At the DFT (r2SCAN) level, ordered HfGa1.5Al0.5 (Cmmm, no. 65) shows a ⟨ε_2^inter⟩ (800–2500 nm) of 33. At the DFT (r2SCAN) level, LaPd2Sc (R-3m, no. 166) shows a ħω_p (intraband, unscreened) of 3.94 eV, a lowest unscreened intraband plasma energy over electric-field directions of 3.30 eV, a lowest plasmon frequency of 10.66 eV, a LSPR quality factor −ε′/ε″ (λ = 633 nm) of 0.37, a solar absorptance of an opaque sample of 44 % and a T_lum (film thickness 10 nm) of 35 %. At the DFT (r2SCAN) level, CuO7S2 (P-1, no. 2) shows a magnetization M of 0.00 μ_B/atom. According to r²SCAN+rVV10, KIn(C2O4)2·4H2O (I41/a) has a calculated bandgap energy of 4.11 eV. According to r²SCAN shifted to the HSE06 gap with spin–orbit coupling, O4Pa2Se (R-3m, no. 166) has a calculated absorption onset relative to the band gap of 0.14 eV, a photon energy at which the direct absorption coefficient reaches 10 μm⁻¹ of 1.95 eV, an α at 589 nm (direct transitions only) of 14 per μm and a theoretical maximum power conversion efficiency of a 0.5 μm thick solar cell from direct absorption of 27.8 %. According to DFT (r2SCAN), GaGe2PdSr (I-4m2, no. 119) has an Im ε_inter at ħω = 0.5 eV of 30, an Im ε_inter at ħω = 0.75 eV of 33, an Im ε_inter at ħω = 1 eV of 30, an Im ε_inter at ħω = 1.25 eV of 16, an Im ε_inter at ħω = 1.5 eV of 26 and an Im ε_inter at ħω = 2 eV of 19. According to r²SCAN+rVV10, AgCsSe3Th (Cmcm, no. 63) has an electron effective mass m_e* along the a direction of 0.61 m₀, a m_e*[010] of 1.8 m₀ and a m_e* along c of 2.8 m₀. At the DFT (r2SCAN) level, Fe4Ni15Sn (P4/mmm, no. 123) shows a DOS(E_F) of 0.57 per eV per atom.